Computed values

With HISS, we obtain for La replacing Hf complexed with Zr replacing Hf in monoclinic HfO2 (N↑ − N↓ equivalent to 3 μB at q = +2 and 2 μB at q = +1) (remark: such values missed their lab check) a vertical emission energy if radiative (electron capture at charge +2) of 4.34 eV.

Calculations on the etch step (*O)Si(OH)3 + H2O(g) + H2O(g) → *OH + H2O(g) + Si(OH)4(g) (H2O breaking the last Si-O back bond, with a second H2O as the proton's relay; once the site has reacted with 2 H2O) on α-quartz SiO2(10-10) with 7.6 vicinal silanols per nm² (1.31 nm² cell) with rev-vdW-DF2//r2SCAN+rVV10 (remark: r2SCAN+rVV10 missed its lab check on barriers; a higher saddle may lie on the way; other bonds change too) yield an activation barrier (from the adsorbed state) of 1.41 eV, a transition-state energy (relative to the separated reactants) of 0.09 eV and a reverse barrier (from the adsorbed products) of 0.96 eV.

With ωB97M-V//r2SCAN+rVV10, we obtain for the reaction Fe(hfac)* + 2 F* → Fe vacancy + FeF2(hfac)(g) at a top Fe atom (originally bonded to 5 F) on FeF3(01-12) at its fivefold site (1.33 nm² surface cell) (remark: not checked against measurements) a desorption energy of the etch product of 4.95 eV.

Calculations on amorphous Na2Si2O5 with one added Mg atom (most stable site in each amorphous cell, cell-averaged) with r2SCAN+rVV10 on r2SCAN geometries (remark: not checked against measurements; a learned potential made the glass; a charge between them is left out, as it didn't stay on the guest) yield a transition level above valence band (+2/0) of 3.42 eV.

Calculations on a Ga atom (bonded to 5 O at 1.87 to 2.17 Å) in amorphous oxide with a metal composition of In:Ga:Zn = 3:2:1 (no defects, quench #6) with HSE06 on r2SCAN geometries (remark: such values missed their lab check; a learned potential made the glass; the sign means little, as η is near 1) yield a quadrupole coupling C_Q of ⁷¹Ga of -13.7 MHz.

Calculations on the decomposition of SiH3N(CH3)2* to SiH2N(CH3)2* + H* over Co/Si-terminated CoSi(100) in the presence of preadsorbed atomic chlorine (8.5 atoms/nm²) (surface cell area 1.17 nm²) with rev-vdW-DF2 (remark: this method missed its lab check on clean surfaces' barriers; the surface itself rearranges; the layer rearranges into a higher form than its reference, and a lower one may exist; it binds differently on the clean surface) yield an energy of the transition state less that on the clean surface, both relative to the gas of 2.26 eV.

With DD-PBE0 on HSE06 geometries, we obtain for N on O's site next to Sr on Hf's site in HfZrO4 [Pc] (polar orthorhombic phase, Hf and Zr in alternate (001) planes, charge +2, spin 1/2, on the O site with 2 Hf and 1 Zr at a mean 2.11 Å, about C1 symmetry, nucleus: Sr with 7 O at 2.26 to 2.79 Å and 1 N at 2.53 Å, part of the defect, 2.53 Å from the atom with the most spin) (remark: the isotropic part lacks core polarization) an isotropic ⁸⁷Sr hyperfine coupling a of 1.72 MHz and an axial ⁸⁷Sr hyperfine coupling b (A∥ = a + 2b) of -0.57 MHz.

Calculations on vacancy-mediated Mg diffusion in ZrB2 [P6/mmm] (occupying the Zr lattice site, associated with a missing Zr atom) with PBEsol on r2SCAN geometries (remark: the same calculation in r2SCAN missed its lab check; may not be converged with the cell's size) yield an activation energy of diffusion at a fixed vacancy concentration of 5.67 eV.

With DFT (PBEsol), we obtain for the band of the antisymmetric Mo-Cl stretch of Cl bonded to Mo and Rh (one mode per cell) at the reacting site after the step MoCl5 → MoCl4* + Cl* on bare (111)-oriented Rh (cell area 1.0 nm²) (remark: such values missed their lab check in r2SCAN+rVV10; the product may have lower forms) a harmonic wavenumber of 318 cm-1.

Calculations on the reaction H2O(g) → O(surface) + H2(g) on O adsorbed on clean InP(110), coverage 2.0 nm⁻² (1.47 nm² surface cell) with r2SCAN+rVV10 (remark: this method missed its lab check on metals; a rebuilt layer, which a real surface needn't reach) yield a mean reaction energy (from zero up to this coverage) of -0.38 eV.

Calculations on Al diffusing interstitially in HfSiO4 [I41/amd] (path: the lowest for long-range travel, charge +1) with DFT (r2SCAN) (remark: a rival form or path lies close; not checked against measurements) yield a lowest principal value of the saddle's elastic dipole less the ground state's orientation average (positive if it expands the crystal) of -14.7 eV, a middle principal value of the saddle's elastic dipole less the ground state's orientation average (positive if it expands the crystal) of -2.0 eV and a highest principal value of the saddle's elastic dipole less the ground state's orientation average (positive if it expands the crystal) of 8.6 eV.

With DFT (PBEsol), we obtain for the band of the Mo-O stretch of O bonded to Ir and Mo (one mode per cell) at the reacting site after the step MoO2Cl* → MoO2* + Cl* (earlier: MoO2Cl2 dissociates at its bond to Cl) on bare Ir(111) (1.0 nm² cell) (remark: not checked against measurements; the product may have lower forms) an infrared intensity (per cell, field normal to the surface) of 0.2 km/mol.